Calculated properties

According to optB88-vdW//rev-vdW-DF2, the reaction MoOCl3* + Al* → MoOCl2* + AlCl* on the Mo(110) surface (remark: this method puts whole depositions too far uphill) has a reaction energy for separately adsorbed reactants and products of -0.09 eV.

According to rev-vdW-DF2, the surface reaction CH3NC(CH2)NCH2_ads → CH3NC(CH2)NCH_ads + H_ads on single-crystal Ru(10-11) (remark: not checked against measurements) has a reaction energy for separately adsorbed reactants and products of -0.29 eV.

At the rev-vdW-DF2//r2SCAN+rVV10 level, the reaction RuO2(OH)(μ-O)* + H2 → (RuO2(OH)(μ-O)·H2)* (with its H-H bond parted) on methylated amorphous SiO2 (a model of SiOCH), with 2.8 Si-CH3 and 1.4 OH per nm², carrying the product of C-H* + RuO4 → C-(RuO4·H)* (1.45 nm² cell) (remark: not checked against measurements; one patch of a glass that a learned potential made; the slab may have a lower form) shows a ΔE, separated reactants → adsorbed products, annealed surface of -1.31 eV.